Computed values

ionizing electron–SeH(SiH$_{3}$) collision in the gas phase that yields the SeH cation, a neutral SiH$_{3}$ fragment and 2 free electrons
functional: B2GP-PLYP-D3(BJ)//ωB97X-D3(BJ)
remark: not checked against measurements
thermochemical threshold energy at 0 K: 12.90 eV

reaction MoCl* + H* → Mo* + HCl* on Si-terminated hexagonal MoSi2(10-11)
functional: rev-vdW-DF2
remark: this method missed its lab check; the saddle is mainly another motion than the bond's breaking
activation barrier from the separately adsorbed reactants: 2.37 eV

cadmium-doped wurtzite ZnO (16.7% of cation sites), zero pressure, one Zn$_{40}$Cd$_{8}$O$_{48}$ SQS
functional: HSE06
remark: not checked against measurements
electromechanical coupling kt²: 8.2 %

CoSi$_{2}$(110), Co/Si-terminated: cyclo[CH(SiCl)CHCHCHCH]* → cyclo[CH(Si)CHCHCHCH]* + Cl*
functional: r²SCAN+rVV10//rev-vdW-DF2
remark: not checked against measurements
reaction energy (each species adsorbed separately): 0.11 eV

amorphous In-Ga-Zn oxide (In:Ga:Zn = 3:1:1), O atom (neighbours In at 2.08 Å (which has 6 O), In at 2.17 Å (5 O), In at 2.18 Å (4 O); 2.82 Å from the defect) at an O vacancy (charge 0; the missing O was bonded to 3 In; nearest metals In at 1.9 Å, In at 1.9 Å, In at 2.0 Å, Ga at 3.5 Å and In at 3.8 Å)
functional: r²SCAN with half a core hole
remark: such values missed their lab check; a learned potential made the glass
shift of the onset of the O K-edge absorption (relative to the same atom without the defect): -0.83 eV
shift of the centroid of the O K-edge absorption (relative to the same atom without the defect): -0.19 eV

Au$_{3}$In (space group Pmmn), axes labelled so that a is shorter than b
functional: PBEsol
remark: not checked against measurements
squared Drude plasma energy (along a): 78.0 eV²
squared Drude plasma energy (along b): 61.0 eV²
squared Drude plasma energy (along c): 54.3 eV²

4H-silicon carbide, F$_{\mathrm{i}}$–Cl$_{\mathrm{C}}$ center, energetically preferred configuration in each charge state
functional: HSE06
remark: not checked against measurements
transition level above valence band (+1/0): 2.46 eV
pressure coefficient of the transition level's height above the valence band (+1/0): 5 meV/GPa
pressure coefficient of the transition level's depth below the conduction band (+1/0): -2 meV/GPa

clean Mo(110) single-crystal surface, ordered monolayer of the thiol C2H6S (R-SH → RS* + ½ H2, R = ethyl), surface density 4.77 molecules per nm², 1 in each cell
functional: rev-vdW-DF2
remark: this kind of calculation missed its lab check; such changes were mostly too negative
change in work function on coating: -2.09 eV

WHF$_{2}$ + H⁺ + 2e⁻ channel in the electron ionization of gas-phase WH$_{2}$F$_{2}$
functional: r²SCAN-D4//ωB97X-D3(BJ)
remark: not checked against measurements; a ground state's spin is unsure
thermochemical threshold energy at 0 K: 16.61 eV

free-standing rock-salt (Fm-3m) ZnO(100) slab with 5 cation layers, no adsorbates
functional: LDA on r²SCAN+rVV10 geometries
remark: not checked against measurements
surface energy (mean of both faces): 1.0 J/m2
energy relative to the bulk wurtzite (P63mc) phase: 435.7 meV per cation
energy of the crystal that it was cut from relative to the bulk wurtzite (P63mc) phase: 216.6 meV per cation
magnitude of the difference between its faces' vacuum levels: 0.01 eV

amorphous oxide with a metal composition of In:Ga:Zn = 1:3:6, Zn atom (bonded to 4 O; 3.86 Å from the defect) at an O vacancy holding one H (charge -1; as H on metal; the missing O was bonded to 2 Ga and 1 Zn; nearest metals Ga at 1.8 Å, Zn at 2.0 Å, Ga at 2.4 Å, Zn at 2.5 Å and Zn at 3.1 Å)
functional: r²SCAN
remark: such values missed their lab check; a learned potential made the glass; it may ionize in a larger cell; metals trap two of the electrons, and in HSE06 such forms are almost never as stable as charge +1
quadrupole coupling C_Q of ⁶⁷Zn: 27.6 MHz
field-gradient asymmetry η: 0.61

the reaction Ni(cyclo[CCHCHCHCH])* → Ni* + cyclo[CCHCHCHCH]* on Ni/Si-terminated NiSi(111)
functional: harmonic transition-state theory on RPBE//rev-vdW-DF2
remark: the saddle is mainly another motion than the bond's breaking
log10 of the forward rate constant in s⁻¹ (200 °C): 3.4
log10 of the forward rate constant in s⁻¹ (300 °C): 5.1
log10 of the forward rate constant in s⁻¹ (400 °C): 6.3
log10 of the backward rate constant in s⁻¹ (300 °C, per site at unit coverages): 6.2

Gd-substituted polar orthorhombic ZrO$_{2}$ with Gd on 6.25% of cation sites and 1.56% of the O sites vacant to compensate it, (111)-oriented film at -2% biaxial strain, single Zr$_{30}$Gd$_{2}$O$_{63}$ special quasirandom structure, lowest unconstrained polarization-switching path found for 32 formula units
functional: HSE06 on r²SCAN+rVV10 geometries
remark: not checked against measurements; the polar phase is strongly distorted
switching barrier: 17.0 meV per formula unit

isolated Mo adatom on a freestanding 2H-phase MoS$_{2}$ monolayer biaxially stretched by 2%
functional: rev-vdW-DF2
most stable charge with Fermi level in mid gap: 0.00 e

CaCu5-type SrCu$_{5}$
functional: LAK
remark: not checked against measurements
ballistic conductance per area (across the (0001) plane): 0.846 ×10¹⁵ S/m²
ballistic conductance per area (across the (10-10) plane): 0.575 ×10¹⁵ S/m²
ballistic conductance per area (across the (11-20) plane): 0.600 ×10¹⁵ S/m²
ballistic conductance per area (across the (10-11) plane): 0.803 ×10¹⁵ S/m²
ballistic conductance per area (mean over all planes): 0.711 ×10¹⁵ S/m²

amorphous In-Ga-Zn oxide (In:Ga:Zn = 5:1:3), H atom (of a hydroxyl; nearest O at 0.996 and 1.71 Å; its O has Zn at 2.03 Å (which has 4 O), Zn at 2.08 Å (4 O), In at 2.28 Å (6 O)) at interstitial H (charge +1; as a hydroxyl; nearest metals Zn at 2.3 Å, Zn at 2.6 Å, In at 2.6 Å, In at 2.6 Å and Ga at 2.8 Å)
functional: HSE06 on r²SCAN geometries
remark: such values missed their lab check, which had only other elements; a learned potential made the glass
quadrupole coupling C_Q of ²H: 0.204 MHz
field-gradient asymmetry η: 0.05